Computed values

ordered Cs₀.₂₅Li₀.₇₅NbS₃ (space group #204) / MACE-MPA-0 (machine-learned potential) / shear modulus (Hill average): 25.51 GPa / Young's modulus (Hill average): 66.60 GPa / elastic constant C11: 113.2 GPa / elastic constant C12: 28.91 GPa / elastic constant C44: 18.00 GPa / highest zone-centre vibration of the computed cell: 354.6 cm⁻¹
IrRhCo₁₀Ni₂ intermetallic (space group #6) / SevenNet-l3i5 (machine-learned potential) / shear modulus (Hill average): 75.90 GPa / Young's modulus (Hill average): 201.9 GPa / highest zone-centre vibration of the computed cell: 314.9 cm⁻¹ / energy of mixing from RhCo5Ni and IrCo5Ni in the R3m structure: -6.076 meV/atom / Poisson's ratio (Hill average): 0.330 / longitudinal speed of sound in a polycrystal: 5.400 km/s